DFT results

With HSE06 hybrid DFT, we obtain for Ga7AlN4P4 (P3m1) a calculated band gap of 0.00 eV. With rVV10, we obtain for monoclinic HfZrS2Se2 (Cm) a shear modulus (Hill average) of 23.48 GPa, a Young's modulus (Hill average) of 58.23 GPa and a Poisson's ratio (Hill average) of 0.240. Calculations on tetragonal K5PtAgO2 (P4/mmm) with MACE-MPA-0 (machine-learned potential) yield an energy of formation of -0.76 eV/atom. Calculations on Hg3Zn2S5 (Cm) with HSE06 hybrid DFT yield a density of 6.336 g/cm³, a mean distance to the nearest neighbour of 2.414 Å, a lattice constant a of 13.43 Å, a lattice constant b of 4.026 Å, a lattice constant c of 9.922 Å and a β of the conventional cell of 119.3 °.